Calculations on the (111) surface of HfRuIrGa (F-43m) (ending in Ru over Hf and, on the other side, ending in Ga over Ir) with r²SCAN yield an average surface energy of 2.86 J m-2 and a mean tensile surface stress averaged over in-plane directions of 1.3 N/m.

Calculations on the (10$\bar{1}$4) facet of hexagonal barium niobium oxide (Ba$_{4}$Nb$_{2}$O$_{9}$) (P6$_{3}$/m, #176) (outermost layer 3 O, subsurface NbO$_{2}$) with r²SCAN yield a filled surface-state position with respect to the VB maximum of 0.27 eV, an onset of empty surface states below the bulk CB edge of 1.01 eV and an isotropic part of the surface stress tensor (positive for tension) of 0.6 N/m.

Calculations on the α-Si$_{3}$Ta$_{5}$ (100) surface (outermost layer Ta, subsurface Si) with r²SCAN yield a Δz of surface Ta (positive away from the slab center) of -0.18 Å.

Calculations on interstitial H in MgSeO4 (Cmcm) with r2SCAN with HSE06 band edges yield a number of unpaired electrons per defect of charge +1 of 0.00, a number of unpaired electrons per defect of charge 0 of 1 and a number of unpaired electrons per defect of charge -1 of 0.00.

Calculations on vacancy-mediated oxygen self-diffusion in aluminum oxide (Al$_{2}$O$_{3}$) (corundum, q = +2) with RPA+ on r2SCAN's orbitals (remark: not checked against measurements) yield a migration energy for a single jump over the third-shortest distance (2.73 Å) of 1.92 eV.

With r²SCAN, we obtain for the (101) surface of MnNi4 (I4/m) (ending in half a plane of Mn over Ni) a Δz of surface Mn (positive away from the slab center) of 0.00 Å.

With r²SCAN, we obtain for an isolated Sn impurity in hexagonal NTa$_{2}$ (P$\bar{3}$1m, #162) (remark: it replaces Ta; with a chemical potential of -0.39 eV for the replaced atom) an enthalpy of dissolution of the solute from its elemental form of 3.42 eV.

Calculations on trigonal BrCl$_{7}$Mn$_{3}$ (P3m1, #156) with r2SCAN+U+rVV10 yield a magnetic moment on the manganese atom of 4.08 μ_B and a magnetic moment on the bromine atom of 0.07 μ_B.